Calculations on a Zn atom (bonded to 4 O; 3.84 Å from the defect) at an O vacancy holding one H (charge +1; as H on metal; the missing O was bonded to 2 In and 1 Ga; nearest metals In at 2.1 Å, In at 2.2 Å, Ga at 2.9 Å, Zn at 3.8 Å and Zn at 4.1 Å) in underdense amorphous InGaZnO4 of density 5.53 g/cm³ with LAK on r2SCAN geometries (remark: such values missed their lab check; a learned potential made the glass) yield a ⁶⁷Zn quadrupolar coupling constant C_Q of -8.5 MHz.
Calculations on a Zn atom (bonded to 4 O; 2.76 Å from the defect) at an O vacancy holding two H (charge 0; as two H on metals; the missing O was bonded to 1 Ga and 3 Zn; nearest metals Ga at 1.9 Å, Zn at 2.0 Å, Zn at 2.0 Å, Zn at 2.3 Å and Ga at 3.4 Å) in amorphous phase of In-Ga-Zn-O with 1:3:6 cation stoichiometry with DFT-r2SCAN (remark: such values missed their lab check; a learned potential made the glass) yield a ⁶⁷Zn quadrupolar coupling constant C_Q of 36.3 MHz and an electric field gradient asymmetry parameter of 0.72.